HSE06 run on 3C-SiC (F-43m), substitutional Co on the Si site finished: emission bandwidth at 300 K for electron capture by a center of charge +1 = 0.45 eV
r2SCAN run on (021) BaRh2Si9 surface (C2/c), outermost layer Si, subsurface BaRh finished: tensile surface stress τ averaged over in-plane directions = 0.6 N/m
r2SCAN run on (110) AuSc3O6 surface (P-1), outermost layer O, subsurface O and O, from the bulk band edges finished: conduction band minimum below the vacuum level = 4.43 eV
r2SCAN run on (100) ZnSiO3 surface (Ibam), outermost layer a half layer of Zn, subsurface 2 O finished: outward relaxation of surface Zn atoms relative to the slab center = -0.99 Å
r2SCAN with HSE06 band edges run on GaVO4 (Cmcm), Ga self-interstitial, in the growth that favours it most finished: formation energy in the +3 charge state with the Fermi level at the valence band maximum = -5.60 eV, formation energy in the +2 charge state with the Fermi level at the valence band maximum = -4.07 eV, formation energy in the +1 charge state with the Fermi level at the valence band maximum = -1.03 eV, formation energy in the 0 charge state with the Fermi level at the valence band maximum = 2.73 eV, formation energy in the -1 charge state with the Fermi level at the valence band maximum = 8.00 eV
HSE06 run on bulk 2H-WS2, Cl interstitial migration, q = +1 finished: barrier to migration along the (0 0 1) plane = 0.04 eV
HSE06 on a learned potential's paths run on cubic double perovskite Sr2AlNbO6, Sr vacancy (V(Sr)) diffusion, ion charge: 2, path: the easiest finished: Em = 4.12 eV
r2SCAN run on zircon-type HfSiO4, neutral Hf vacancy, Hf-rich finished: unrelaxed defect formation energy = 21.25 eV, change in total magnetic moment = 2 Bohr magnetons
r2SCAN+rVV10 with HSE06 band edges run on rock-salt PbSe, Se vacancy (remark: further charges may be stable) finished: zero-phonon line for hole capture in charge state +1 = 0.39 eV, Franck–Condon shift for hole capture at charge +1 = 0.27 eV, mean phonon energy of the q → q + 1 hole-capture transition with q = +1 = 10 meV, lower bound on the Huang–Rhys factor S for hole capture in charge state +1 = 28.4, classical barrier for nonradiative hole capture in charge state +1 = 0.01 eV
HSE06 run on antiperovskite Ca3SnO (Pm-3m), Ca vacancy finished: (0/-) CTL above the VBM = 0.00 eV, (0/-) CTL below the CBM = 0.37 eV, (-/2-) CTL above the VBM = 0.01 eV, (-/2-) CTL below the CBM = 0.35 eV
r2SCAN run on (110) Ce3Ga surface (Pm-3m), outermost layer a half layer of Ce, subsurface CeGa finished: electron work function = 2.95 eV
r2SCAN run on InSb0.068N0.932 (P63mc), statistically disordered mixed crystal finished: ΔH_mix = 88.6 meV/atom, regular-solution interaction parameter = 2.789 eV per shared site, volumetric mass density = 6.86 g/cc, excess volume relative to Vegard's law = -0.7 %